Simulation summary

single Mg adatom at a densely packed step edge of Au(100) / transition-state theory on r2SCAN+rVV10 (remark: this method missed its lab check on barriers; the prefactor is assumed, and may be tenfold off) / single-path rate of adatom descent at the step via atomic exchange at 25 °C: 2.1e+07 s⁻¹ / single-path rate of adatom descent at the step via atomic exchange at 100 °C: 2.6e+08 s⁻¹ / single-path rate of adatom descent at the step via atomic exchange at 250 °C: 4.6e+09 s⁻¹ / single-path rate of adatom descent at the step via atomic exchange at 400 °C: 2.3e+10 s⁻¹
single Mg adatom at a densely packed step edge of Ag(100) / transition-state theory on r2SCAN+rVV10 (remark: this method missed its lab check on barriers; the prefactor is assumed, and may be tenfold off) / single-path rate of adatom descent at the step via atomic exchange at 25 °C: 1.2e+06 s⁻¹ / single-path rate of adatom descent at the step via atomic exchange at 100 °C: 2.5e+07 s⁻¹ / single-path rate of adatom descent at the step via atomic exchange at 250 °C: 8.1e+08 s⁻¹ / single-path rate of adatom descent at the step via atomic exchange at 400 °C: 5.6e+09 s⁻¹
single Au adatom at a densely packed step edge of Pt(100) / transition-state theory on PBEsol with r2SCAN+rVV10's prefactor (remark: the same calculation in r2SCAN+rVV10 missed its lab check on barriers; the prefactor is assumed, and may be tenfold off) / single-path rate of adatom descent at the step via atomic exchange at 25 °C: 2.3e-11 s⁻¹ / single-path rate of adatom descent at the step via atomic exchange at 100 °C: 9.5e-07 s⁻¹ / single-path rate of adatom descent at the step via atomic exchange at 250 °C: 0.17 s⁻¹ / single-path rate of adatom descent at the step via atomic exchange at 400 °C: 140 s⁻¹
single Ti adatom at an A step (with a square microfacet) of Mg(0001) / transition-state theory on PBEsol with r2SCAN+rVV10's prefactor (remark: the same calculation in r2SCAN+rVV10 missed its lab check on barriers; the adatom is metastable, as it's lower once it enters or rearranges the surface; the prefactor is assumed, and may be tenfold off; only a scale, as the barrier is under 3 kT) / single-path rate of adatom descent at the step via atomic exchange at 25 °C: 2e+11 s⁻¹ / single-path rate of adatom descent at the step via atomic exchange at 100 °C: 3.1e+11 s⁻¹ / single-path rate of adatom descent at the step via atomic exchange at 250 °C: 5.2e+11 s⁻¹ / single-path rate of adatom descent at the step via atomic exchange at 400 °C: 7e+11 s⁻¹
one adsorbed titanium atom at a step with a triangular microfacet (B type) on the (0001) surface of cobalt / transition-state theory on RPBE (remark: the same calculation in r2SCAN+rVV10 missed its lab check on barriers; the search for paths was incomplete; the prefactor is assumed, and may be tenfold off) / single-path rate of adatom descent at the step via atomic exchange at 25 °C: 1.4e+06 s⁻¹ / single-path rate of adatom descent at the step via atomic exchange at 100 °C: 2.6e+07 s⁻¹ / single-path rate of adatom descent at the step via atomic exchange at 250 °C: 7.1e+08 s⁻¹ / single-path rate of adatom descent at the step via atomic exchange at 400 °C: 4.5e+09 s⁻¹
a single Co adatom at a close-packed step of Ta(110) / transition-state theory on PBEsol (remark: the same calculation in r2SCAN+rVV10 missed its lab check on barriers; functionals disagree on its spin; the prefactor is assumed, and may be tenfold off) / single-path rate of adatom descent at the step via atomic exchange at 25 °C: 180 s⁻¹ / single-path rate of adatom descent at the step via atomic exchange at 100 °C: 19000 s⁻¹ / single-path rate of adatom descent at the step via atomic exchange at 250 °C: 3.9e+06 s⁻¹ / single-path rate of adatom descent at the step via atomic exchange at 400 °C: 7.4e+07 s⁻¹
single Ru adatom at a type-A step edge (square microfacet) of Ru(0001) with every third edge atom replaced by W / transition-state theory on RPBE with PBEsol's prefactor (remark: the same calculation in r2SCAN+rVV10 missed its lab check on barriers; the added element's arrangement is assumed; the prefactor is assumed, and may be tenfold off) / single-path rate of adatom descent at the step via atomic exchange at 25 °C: 16 s⁻¹ / single-path rate of adatom descent at the step via atomic exchange at 100 °C: 3000 s⁻¹ / single-path rate of adatom descent at the step via atomic exchange at 250 °C: 1.2e+06 s⁻¹ / single-path rate of adatom descent at the step via atomic exchange at 400 °C: 3.3e+07 s⁻¹
one adsorbed manganese atom at a step with a triangular microfacet (B type) on the (111) surface of palladium / transition-state theory on RPBE with PBEsol's prefactor (remark: the same calculation in r2SCAN+rVV10 missed its lab check on barriers; the slab's magnetism may be an artefact; the prefactor is assumed, and may be tenfold off) / single-path rate of adatom descent at the step via atomic exchange at 25 °C: 2.2e+09 s⁻¹ / single-path rate of adatom descent at the step via atomic exchange at 100 °C: 8.8e+09 s⁻¹ / single-path rate of adatom descent at the step via atomic exchange at 250 °C: 4.4e+10 s⁻¹ / single-path rate of adatom descent at the step via atomic exchange at 400 °C: 1.1e+11 s⁻¹
a single W adatom at a close-packed step of Nb(110) / transition-state theory on r2SCAN+rVV10 with PBEsol's prefactor (remark: this method missed its lab check on barriers; the adatom is metastable, as it's lower once it enters or rearranges the surface; the program warned about an electronic state; the slab's magnetism may be an artefact; the prefactor is assumed, and may be tenfold off; only a scale, as the barrier is under 3 kT) / single-path rate of adatom descent at the step via atomic exchange at 25 °C: 9.5e+10 s⁻¹ / single-path rate of adatom descent at the step via atomic exchange at 100 °C: 1.6e+11 s⁻¹ / single-path rate of adatom descent at the step via atomic exchange at 250 °C: 3e+11 s⁻¹ / single-path rate of adatom descent at the step via atomic exchange at 400 °C: 4.3e+11 s⁻¹
a single Pd adatom at a B step (with a triangular microfacet) of Zn(0001) / transition-state theory on RPBE with r2SCAN+rVV10's prefactor (remark: the same calculation in r2SCAN+rVV10 missed its lab check on barriers; a lower route may have been missed; a lower site may have been missed; the adatom is metastable, as it's lower once it enters or rearranges the surface; the prefactor is assumed, and may be tenfold off) / single-path rate of adatom descent at the step via atomic exchange at 25 °C: 290000 s⁻¹ / single-path rate of adatom descent at the step via atomic exchange at 100 °C: 6.7e+06 s⁻¹ / single-path rate of adatom descent at the step via atomic exchange at 250 °C: 2.4e+08 s⁻¹ / single-path rate of adatom descent at the step via atomic exchange at 400 °C: 1.7e+09 s⁻¹
a single Al adatom at a B step (with a triangular microfacet), with Ni in every second site of its edge, of Al(111) / transition-state theory on RPBE with r2SCAN+rVV10's prefactor (remark: the same calculation in r2SCAN+rVV10 missed its lab check on barriers; the adatom is metastable, as it's lower once it enters or rearranges the surface; probably depends on the cell's size; the clean slab's structure differs between functionals; the added element's arrangement is assumed) / single-path rate of adatom descent at the step via atomic exchange at 25 °C: 8.2e+09 s⁻¹ / single-path rate of adatom descent at the step via atomic exchange at 100 °C: 2.8e+10 s⁻¹ / single-path rate of adatom descent at the step via atomic exchange at 250 °C: 1.1e+11 s⁻¹
one adsorbed tantalum atom at a step with a triangular microfacet (B type) on the (0001) surface of hafnium / transition-state theory on PBEsol (remark: the same calculation in r2SCAN+rVV10 missed its lab check on barriers; the search for paths was incomplete; the adatom is metastable, as it's lower once it enters or rearranges the surface; a saddle lies slightly off the traced path; the prefactor is assumed, and may be tenfold off; only a scale, as the barrier is under 3 kT) / single-path rate of adatom descent at the step via atomic exchange at 25 °C: 4.6e+11 s⁻¹ / single-path rate of adatom descent at the step via atomic exchange at 100 °C: 5.7e+11 s⁻¹ / single-path rate of adatom descent at the step via atomic exchange at 250 °C: 7.1e+11 s⁻¹ / single-path rate of adatom descent at the step via atomic exchange at 400 °C: 8.1e+11 s⁻¹